## Pt2Sn in I4/mmm, (100) surface, 7.8 Å film
HSE06 results
work function: 4.82 eV

## Mg2SnO4 in Cmc21, No. 36
rigid-ion Morse (force field) results
V/N: 10.8 Å³ per atom

## ZrGa2Al in I-4m2
r²SCAN+SOC results
DOS within ~0.2 eV of EF: 0.273 states/eV per atom
average electron speed at the Fermi level: 7.526 10⁵ m/s

## IrB3 in P-6m2, No. 187, neutral B-site vacancy (6-fold site), 72-atom cell, Ir-rich
PET-OMat-S (machine-learned potential) results
ΔEf: 0.81 eV

## Sc4Rh2CuZn(10-10) slab in R-3m, No. 166, 3.9 Å film
PBEsol results
work function: 3.21 eV

## Ti2VTa3Ge3 in Amm2, No. 38
r2SCAN results
mean nearest-neighbour (NN) distance of vanadium for a coordination number of 12: 2.824 angstrom

## Y2VAsO8 in I-4m2
r2SCAN results
effective mass of electrons: 2.19 mₑ

## Rh3CoGa4 in P4/mmm, (110) surface, 6.3 Å film
PET-OMat-S (machine-learned potential) results
surface energy σ: 1.20 J/m2

## PdNiAu6(100) slab in I4/mmm, No. 139, 4.0 Å film
r2SCAN results
remark: doubtful
spin polarization near the Fermi level: -48.09 %

## CaAu5GaGe in Imm2, No. 44
SevenNet-0 (machine-learned potential) results
formation energy from the elements: -0.38 eV/atom

## MgCu2Zn4(101) slab in I4/mmm, No. 139, 7.7 Å film
PBEsol+D3(BJ) results
work function: 4.49 eV

## A15 V3Sn, Pt atom occupying a Sn lattice site, 1 in 8
HSE06 results
DOS within ~0.4 eV of EF: 0.820 states/eV per atom

## wolframite-type NiMoO4, Se atom occupying a Mo lattice site, 1 in 4
r²SCAN+rVV10 results
remark: not the ground state
total spin magnetic moment of the cell: 8 μ_B
highest spin moment of any atom: 1.652 μ_B

## Ba3MgFe2O9 in P-3m1, neutral Fe vacancy, 30-atom cell
WC results
calculated E_LUMO − E_HOMO: 0.000 eV

## Ga7AlN5P3 in P3m1, No. 156, O atom occupying a N lattice site (site 5 of 5), 1 in 15
SevenNet-l3i5 (machine-learned potential) results
substitutional energy: -1.71 eV

## In4Bi3Sb in I4mm
OFR2 results
V/N: 29.5 Å³ per atom